When the silylation channel of the gas-phase NbBr₅ + Si₂H₆ reaction leading to Nb(SiH₃)Br₄ + SiH₃Br is calculated with ωB97X-D3(BJ), the ΔS_r(T = 298 K, P = 1 bar) is 9.1 J/(mol K) and the ΔZPVE from reactants to products is 3.5 kJ/mol.
When the reaction 2 Ni(iPr-dad)2(g) + SiHCl3(g) → Ni2Si(s) + 4 CH3CHCH2(g) + 4 CH3CN(g) + 4 C2H4(g) + 4 HCN(g) + 3 H2(g) + 3 HCl(g) (iPr-dad: 1,4-diisopropyl-1,4-diazabutadiene) is calculated with ωB97M-V with measured sublimation enthalpies and rev-vdW-DF2's formation energy of the solid (remark: this method missed its lab check), the heat of reaction at 298 K (ΔH) is 12.11 eV.
When Co on Hf's site in HfZrO4 in Pc (net spin 4 μB at charge +1 and 5 μB at charge 0, in a metastable form at charge +1) is calculated with DD-r2SCAN (remark: the same atoms are lower as another defect; may be a broken-symmetry spin state; such values missed their lab check), the effective mode energy in charge state +1, one-dimensional +1/0 configuration coordinate is 27 meV, the reorganization energy in charge state 0, from the optimized geometry of charge state +1 is 1.30 eV, the Huang–Rhys factor S for relaxation in charge state 0 from the geometry of charge state +1 is 38, the effective mode energy in charge state 0, one-dimensional +1/0 configuration coordinate is 29 meV and the photoluminescence linewidth at 0 K for recombination of a conduction-band electron with the defect in charge state +1 is 0.54 eV.
When an N atom (in C6H16NSi; bonded to 2 C and Si) of reacted SiH3(NiPr2) (split into C6H16NSi (on O) and H (on Hf)) on bare, unpassivated (1̄11) surface of the monoclinic polymorph of HfO₂ (θ = 0.76 nm⁻²) is calculated with HSE06 ΔSCF on r2SCAN+rVV10 geometries (remark: not checked against measurements; other products may be lower), the ΔBE(N 1s) vs. N bonded to 2 C and Si in SiH₃(NiPr₂)(g) is -0.01 eV.
We ran HSE on Ni₂SbTe₂ in P6₃/mmc (after r2SCAN structural relaxation) (remark: without dispersion, so weakly bound layers or chains may lie too far apart) and found that its (ρ₀λ)_a, constant mean free path is 16.5 ×10⁻¹⁶ Ω m², its c-axis ρ₀λ figure of merit in the constant-mean-free-path approximation is 79.1 ×10⁻¹⁶ Ω m² and its ρ·λ (constant-MFP model, with ρ taken as 3/Tr σ) is 22.4 ×10⁻¹⁶ Ω m².
When a full inhibitor layer of hexafluoroacetylacetone (enol) (bound by Hhfac + OH* → C5HO2F6* + H2O) on a-SiO₂ with an OH site density of 4.1 sites/nm² (supercell area 1.45 nm², surface density 2.8 molecules per nm²) is calculated with r2SCAN+rVV10 (remark: one patch of a glass that a learned potential made; the full layer is unfavourable at 200 °C and 100 Pa; the slab has a lower form; this layer may not form), the slab HOMO energy vs. vacuum is -7.28 eV and the vacuum-referenced conduction band minimum (CBM) of the slab is -4.30 eV.
We ran ωB97M-V//ωB97X-D3(BJ) on PF₂Br⁻(g) → PF₂⁻(g) + Br(g) (remark: not checked against measurements) and found that its dissociation energy D_0 is 3.06 eV.
We ran r2SCAN on r2SCAN+rVV10 geometries on one N2 molecule in amorphous Al2SiO5 (at one cell's lowest site, centred 2.48 Å from the nearest atom of the undisturbed glass, closest contact N to O 2.48 Å) (remark: not checked against measurements; a learned potential made the glass) and found that its energy of solution from the gas phase (negative if energetically favourable) is 1.11 eV.
We ran ωB97X-D3(BJ) on gaseous POF2 (name: difluorooxophosphorus) and found that its zero-point energy is 0.263 eV.
We ran ωB97X-D3(BJ) on the pre-reactive complex for gas-phase ligand exchange between Al(CH₃)₂Cl and SiH₃N(CH₃)₂ to give Al(N(CH₃)₂)(CH₃)Cl and SiH₃CH₃ (total electron spin 0) and found that its Si–C distance (bond formed in the reaction) is 3.85 Å and its Si-C Mayer bond order (bond formed by the reaction) is 0.00.
We ran DD-PBE0 on HSE06 geometries on the Ni interstitial (Niᵢ) in 4H-carborundum in P6₃mc (4H polytype, charge +1, spin 1/2, about Cs symmetry, nucleus: Ni with 4 C at 1.90 to 2.07 Å and 6 Si at 2.22 to 2.37 Å, part of the defect and with the most spin) (remark: not checked against measurements) and found that its ⁶¹Ni quadrupole coupling constant is -41.3 MHz.
We ran RPBE on aluminium (Al) in Fm3̄m ([100] tensile test at a constant confining pressure of 8 GPa, other stresses relaxed, stress and strain measured from the hydrostatically compressed state) and found that its Cauchy stress at 15% tensile strain is 12.4 GPa.
When wurtzite GaN with Zn on 16.7% of the cation sites and Si on 16.7% of the cation sites (stress-free, one quasi-random Ga32Zn8Si8N48 cell, single domain) is calculated with DFT-LDA (remark: not checked against measurements), the elastic stiffness coefficient c11 (Voigt notation) is 359 GPa, the elastic stiffness coefficient c12 (Voigt notation) is 138 GPa, the elastic stiffness coefficient c13 (Voigt notation) is 105 GPa, the elastic stiffness coefficient c33 (Voigt notation) is 402 GPa and the elastic stiffness coefficient c44 (Voigt notation) is 94 GPa.
We ran optB88-vdW//rev-vdW-DF2 on the reaction Ir(CH2CHCHCH2)(Cp)* + H* → Ir(CH2CHCHCH2)* + CpH* on Ir(211) (remark: the same calculation in rev-vdW-DF2 missed its lab check; the barrier may be far too high, as the path may not begin at the reactant's lowest pose; DFT didn't follow the whole path) and found that its reaction barrier referenced to the separately adsorbed reactants is 2.30 eV.
When an O atom (in C5O5W; bonded to C, and to Co of the surface; O-C 1.22 Å, O-surface Co 2.09 Å) of reacted W(CO)6 (split into C5O5W (on Co) and CO (on Co)) on pristine Co(0001) (θ = 1.19 nm⁻²) is calculated with r2SCAN ΔSCF on r2SCAN+rVV10 geometries (remark: its lab check passed, but had no case like this; other products may be lower), the E_B(O 1s) (E_F = 0, calibrated to one experimental line) is 530.86 eV.
When an O atom (bonded to 2 Si at 1.63 Å with an angle of 135°; 2.9 Å into the amorphous SiO2 from the Si/SiO2 interface at the channel's upper face) in a stack of ZrO₂/SiO₂/(001) Si heterostructure is calculated with HSE (remark: one small model of the interface), the ground-state IAO charge of O is -0.92 e.
When gaseous Ni(iPr-amd)⁻ (singlet, rearranged, anion of: (N,N'-diisopropylacetamidinato)nickel) is calculated with B2GP-PLYP-D3(BJ)//ωB97X-D3(BJ) (remark: lacks the spin-orbit correction), the ΔE(singlet → triplet) excluding zero-point energy is 0.05 eV.
When an isolated neutral Cl–Ba atom pair (positive sign corresponds to δ+ on Ba, lowest electronic state obtained) is calculated with scalar-relativistic r2SCAN, the electric dipole moment μ(r = 2 Å) is 1.35 D and the electric dipole moment μ(r = 2.2 Å) is 2.26 D.
When Sr₂Pd₃P₃ (strontium palladium phosphide) in Immm (r²SCAN geometry, a < b < c setting) is calculated with GGA-PBEsol, the Sharvin conductance per unit area through the (111) plane is 0.330 ×10¹⁵ S/m².
When a suspended 0.86 nm diameter [110]-oriented nanowire of rhodium monosilicide (RhSi) in P2₁3 (periodic Rh₁₅Si₁₅ cell of 30 atoms, current parallel to the wire, at 300 K) is calculated with PBEsol + non-self-consistent spin-orbit coupling on rescaled r2SCAN geometries (remark: not checked against measurements; functionals differ widely on its moments; the k-mesh may miscount a channel), the ballistic conductance at E − E_F = -0.2 eV is 1.43 G₀, the ballistic conductance at E − E_F = -0.1 eV is 0.852 G₀, the ballistic conductance at E − E_F = +0.1 eV is 0.953 G₀ and the ballistic conductance at E − E_F = +0.2 eV is 1.50 G₀.
When an In atom (neighbours O at 2.04, 2.06, 2.14, 2.15 and 2.41 Å; nearest metal In at 3.07 Å; 5.38 Å from the defect) at an O vacancy (charge +1; the missing O was bonded to 4 In; nearest metals In at 2.0 Å, In at 2.3 Å, In at 2.4 Å, In at 2.8 Å and Zn at 3.7 Å) in amorphous In-Zn mixed oxide with a molar In-to-Zn ratio of 2:1 is calculated with LAK on r2SCAN geometries (remark: not checked against measurements; a learned potential made the glass; the structure isn't a minimum in HSE06; it may ionize in a larger cell; the isotropic part lacks core polarization; this form is never the stable one in HSE06), the isotropic ¹¹⁵In HFCC is 69.6 MHz, the principal hyperfine parameter A_ii of ¹¹⁵In (smallest in magnitude) is 67.4 MHz, the intermediate-magnitude principal value of the ¹¹⁵In hyperfine tensor is 67.6 MHz and the principal ¹¹⁵In hyperfine coupling constant of greatest magnitude is 73.8 MHz.
We ran HSE06-D3//r2SCAN+rVV10 on SiCl₄(ads) on bare β-phase Ga₂O₃(010) (coverage 0.73 per nm², reacted: split into SiCl2 (on O) and 2 × Cl (on Ga), 2 Si-Cl bonds opened) (remark: not checked against measurements; the surface is metastable, as it has a lower form; other products may be lower) and found that its adsorption energy with surface reaction, referenced to the gas-phase molecule (exothermic negative) is -5.42 eV.
We ran r²SCAN on a V_O defect in the vicinity of the polar-face 4H-SiC/nitrided SiO₂ interface (0.9 Å into the amorphous SiO2 from interface 1, the Si face, (0001), of 4H-SiC against nitrided SiO2) (remark: one site in one model; a metastable level in HSE06; the same calculation in HSE06 missed its lab check) and found that its E(+2/+1) − E_V in terms of the 4H-SiC valence band edge is 0.01 eV.
When an O atom (bonded to 2 In and 1 Ga at 1.79 to 2.11 Å) in amorphous In-Ga oxide (In:Ga = 1:1) (defect-free, quenched sample 2) is calculated with r2SCAN with semicore states (remark: such values missed their lab check; a learned potential made the glass), the C_Q(¹⁷O) is 4.45 MHz.